{"compound": "ScTiNb2Si2 (scandium titanium niobium silicide)", "space_group": "Ima2", "method": "DFT-HSE06", "mean density of states in a window of roughly ±0.4 eV centred on E_F [states/eV per atom]": 0.514}